TaSe2 [R-3m], +3% (0001) biaxial strain by optPBE-vdW -> lowest zone-centre optic mode frequency (negative when imaginary) 130.3 1/cm
WTaNbAl9 [Fmm2] by MACE-MPA-0 (machine-learned potential) -> lowest zone-centre optic mode frequency (negative when imaginary) 72.17 1/cm